Within r²SCAN, N_O in amorphous In-Ga-Zn-O (In:Ga:Zn = 2:2:1) (O site originally coordinated by two Ga (1.83, 1.99 Å) and one In (2.14 Å), Fermi level at the CBM, referenced to ½N2 and ½O2) (remark: a learned potential made the glass; not checked against measurements, and a related check on crystals missed; one site in one model) is found to have a formation energy (charge +1) of 5.60 eV and a formation energy (charge -1) of 4.18 eV.

CH3NCH adsorbed on Si-terminated Mo3Si(110) was studied in r2SCAN+rVV10//rev-vdW-DF2 (remark: the same calculation in rev-vdW-DF2 missed its lab check), where its formation energy (against CH4(g), NH3(g) and H2(g)) equals 2.24 eV.

Rh(111) with adsorbed CH3N(CH)CH3 was studied in r2SCAN+rVV10//rev-vdW-DF2 (remark: the same calculation in rev-vdW-DF2 missed its lab check; the slab's lower magnetic state isn't used), where its formation energy (against CH4(g), NH3(g) and H2(g)) equals 2.14 eV.

Within r²SCAN, F_O in amorphous In-Ga-Zn-O (In:Ga:Zn = 2:3:1) (relative to half a molecule each of F2 and O2, electron chemical potential at the CBM, O site with original nearest neighbours Ga at 1.94, 2.06 Å and In at 2.23, 2.37 Å) (remark: a learned potential made the glass; not checked against measurements; one site in one model) is found to have a formation energy (charge +1) of -0.98 eV and a formation energy (charge -1) of 0.91 eV.

Within optB88-vdW//rev-vdW-DF2, cyclo[C(CH2CH3)CH2CH2CHCH]* on Ru(0001) (remark: the same calculation in rev-vdW-DF2 missed its lab check) is found to have a formation energy (against CH4(g) and H2(g)) of 4.55 eV.

the BHOC(CH3)(CHC(CH3)(O)) surface species on Ir(111) was studied in rev-vdW-DF2 (remark: this method missed its lab check; some starts fell apart, so it may be short-lived), where its formation energy (against BH3(g), H2O(g), CH4(g) and H2(g)) equals 1.93 eV.

Within rev-vdW-DF2, the Si-terminated HfSi(210) slab with CH3CH2CH2 adsorbed (bulk axes b < c < a) (remark: this method missed its lab check) is found to have a formation energy (against CH4(g) and H2(g)) of 1.66 eV.

Within r²SCAN, a defect of charge +2 consisting of holes self-trapped as a peroxide in an amorphous oxide of indium, gallium and zinc in the atomic ratio 1:3:2 (avg. of sites at the VB top, E_F at the CB bottom, vs. perfect film) (remark: a learned potential made the glass; not checked against measurements, and a related check on crystals missed) is found to have a formation energy (charge +2) of 3.78 eV.

Within RPBE//rev-vdW-DF2, Cu(111) with adsorbed CH2CHCH2 (remark: the same calculation in rev-vdW-DF2 missed its lab check) is found to have a formation energy (against CH4(g) and H2(g)) of 4.04 eV.

Within r2SCAN+rVV10//rev-vdW-DF2, NH2(ads) on CoSi2(110) with Co/Si termination (remark: the same calculation in rev-vdW-DF2 missed its lab check) is found to have a formation energy (against NH3(g) and H2(g)) of -1.17 eV.

Within r²SCAN, nitrogen substituting for oxygen in amorphous indium zinc oxide with In:Zn = 5:1 (O site with original O–In bond lengths of 2.08, 2.13, 2.17 and 2.27 Å, E_F at the CBM, referenced to ½N2 and ½O2) (remark: a learned potential made the glass; not checked against measurements, and a related check on crystals missed; one site in one model) is found to have a formation energy (charge +1) of 5.38 eV and a formation energy (charge -1) of 4.60 eV.

Within optB88-vdW//rev-vdW-DF2, Ni(tmeda) adsorbed on Ni/Si-terminated NiSi(111) (tmeda: tetramethylethylenediamine) (remark: the same calculation in rev-vdW-DF2 missed its lab check) is found to have a formation energy (against Ni(s), CH4(g), NH3(g) and H2(g)) of 3.00 eV.

Pt(111) with adsorbed CH2C(CH)OH was studied in RPBE//rev-vdW-DF2 (remark: the same calculation in rev-vdW-DF2 missed its lab check), where its formation energy (against CH4(g), H2O(g) and H2(g)) equals 4.23 eV.

CoCl adsorbed on Co/Si-terminated CoSi(100) precovered with 15.4 Si per nm² (1.17 nm² cell) was studied in optB88-vdW//rev-vdW-DF2 (remark: the same calculation in rev-vdW-DF2 missed its lab check on clean surfaces), where its formation energy (against Co(s), HCl(g) and H2(g)) equals -1.33 eV and its change in adsorption energy from the clean surface (positive if weaker) equals -0.41 eV.

F on O's site in amorphous InGaZnO4 (at an O site originally bonded to In at 2.06 Å, Zn at 2.16 Å, In at 2.21 Å, In at 2.24 Å, Fermi level at the conduction band minimum, against ½F2 and ½O2) was studied in DD-PBE0 (remark: a learned potential made the glass; not checked against measurements; one site in one model), where its formation energy (charge +1) equals -0.53 eV.

Within DD-PBE0, fluorine substituting for oxygen in amorphous gallium zinc oxide with Ga:Zn = 1:2 (O site, original bond lengths 1.89 Å (Ga) and 1.96, 2.01, 2.02 Å (Zn), Fermi energy at the CBM, relative to ½F2 and ½O2) (remark: a learned potential made the glass; not checked against measurements; one site in one model; the ion has left its site, so it's more like an interstitial near a neutral vacancy) is found to have a formation energy (charge -1) of -0.17 eV.

the Si-terminated TiSi(210) slab with SiBr2N(CH3)2 adsorbed (bulk axes b < c < a) was studied in rev-vdW-DF2 (remark: this method missed its lab check; some starts fell apart, so it may be short-lived), where its formation energy (against CH4(g), NH3(g), SiH4(g), HBr(g) and H2(g)) equals -2.09 eV.

Si(CH3)(OCH(CH2N(CH3)2)(CH3)) adsorbed on Ni(111) was studied in rev-vdW-DF2 (remark: this method missed its lab check), where its formation energy (against CH4(g), SiH4(g), H2O(g), NH3(g) and H2(g)) equals 1.81 eV.

Cl at an interstitial site in amorphous In-Ga-Zn oxide (In:Ga:Zn = 4:2:3 at. ratio) (at a site where it rests at charge -1 as a chloride ion, with Cl bonded to Zn at 2.61 Å, In at 2.61 Å, In at 2.87 Å, In at 2.90 Å, Fermi level at the conduction band minimum, against ½Cl2) was studied in HSE06 (remark: a learned potential made the glass; not checked against measurements; one site in one model), where its formation energy (charge -1) equals -0.43 eV.

Within rev-vdW-DF2, Ir(cyclo[C(CHCH3)CHCHCHCH]) adsorbed on Si-terminated IrSi(011) (axes b < a < c) (remark: this method missed its lab check) is found to have a formation energy (against Ir(s), CH4(g) and H2(g)) of 5.70 eV.

adsorbed Sc(CH3C(CH2)CH3)I2 on the aluminum/scandium-terminated (111) surface of Al3Sc was studied in RPBE//rev-vdW-DF2 (remark: the same calculation in rev-vdW-DF2 missed its lab check), where its formation energy (against Sc(s), CH4(g), HI(g) and H2(g)) equals -0.82 eV.

SiH2CH3 adsorbed on Si-terminated tetragonal WSi2(112) was studied in optB88-vdW//rev-vdW-DF2 (remark: the same calculation in rev-vdW-DF2 missed its lab check; some starts fell apart, so it may be short-lived), where its formation energy (against CH4(g), SiH4(g) and H2(g)) equals -0.70 eV.

Within RPBE//rev-vdW-DF2, B2 adsorbed on the Si-terminated NbSi2(10-12) surface (remark: the same calculation in rev-vdW-DF2 missed its lab check) is found to have a formation energy (against BH3(g) and H2(g)) of -1.15 eV.

a-Al2O3/a-In3GaZn2O8 interface with a nearby oxygen vacancy (distance to interface 2 = 0.6 Å, in a-In3GaZn2O8, neighbors 1 × Al, 1 × Ga, 1 × In, E_F − E_VBM(a-In3GaZn2O8) = 0, μ from the O2 molecule) was studied in HISS (remark: one site in one model; not checked against measurements), where its formation energy (charge +1) equals 2.32 eV and its formation energy (charge 0) equals 5.30 eV.

interstitial F in amorphous In-Ga-Zn oxide (In:Ga:Zn = 2:1:2) (at a site where it rests at charge -1 as a fluoride ion, with F bonded to Ga at 1.95 Å, Zn at 1.95 Å, Zn at 2.25 Å, Fermi level at the conduction band minimum, against ½F2) was studied in HSE06 (remark: a learned potential made the glass; not checked against measurements; one site in one model; includes a lasting rearrangement of the glass), where its formation energy (charge -1) equals -2.53 eV.

atomic N adsorbed on Si-terminated C49-TiSi2(021) (axes a < c < b) was studied in rev-vdW-DF2 (remark: this method missed its lab check), where its formation energy (against NH3(g) and H2(g)) equals -0.51 eV.

CH3CH2CH2 adsorbed on Al-terminated RuAl(100) was studied in r2SCAN+rVV10//rev-vdW-DF2 (remark: the same calculation in rev-vdW-DF2 missed its lab check), where its formation energy (against CH4(g) and H2(g)) equals 1.62 eV.

Within r2SCAN+rVV10//rev-vdW-DF2, the Mo(CH3C(O)CC(CH3)O) surface species on the (110) facet of Mo (remark: the same calculation in rev-vdW-DF2 missed its lab check) is found to have a formation energy (against Mo(s), CH4(g), H2O(g) and H2(g)) of 4.39 eV.

Within rev-vdW-DF2, CHCCHCC adsorbed on Al/Co-terminated CoAl(110) (remark: this method missed its lab check) is found to have a formation energy (against CH4(g) and H2(g)) of 5.97 eV.

O at an interstitial site in amorphous In-Ga oxide (In:Ga = 2:1 at. ratio) (where the defect of charge 0 is a peroxide species, first O coordinated to Ga at 1.90 Å and In at 2.28 Å, second to Ga at 1.89 Å and In at 2.48 Å, E_F at the bottom of the conduction band, with respect to 1/2 O2) was studied in HSE06 (remark: a learned potential made the glass; not checked against measurements, and a related check on crystals missed; a single hole may be bound too weakly; one site in one model; a lower form of another sort isn't counted), where its formation energy (charge -1) equals 0.58 eV.

the nitrogen-on-oxygen substitutional defect in In2O3 (amorphous) (O site with original O–In bond lengths of 2.15, 2.17, 2.20 and 2.33 Å, E_F at the CBM, referenced to ½N2 and ½O2) was studied in HSE06 (relaxed in HSE06) (remark: a learned potential made the glass; not checked against measurements, and a related check on crystals missed; one site in one model), where its formation energy (charge +1) equals 5.24 eV, its formation energy (charge 0) equals 4.59 eV and its formation energy (charge -1) equals 4.04 eV.

COH adsorbed on the Al-terminated Al3Ta(110) surface was studied in r2SCAN+rVV10//rev-vdW-DF2 (remark: the same calculation in rev-vdW-DF2 missed its lab check), where its formation energy (against CH4(g), H2O(g) and H2(g)) equals 2.70 eV.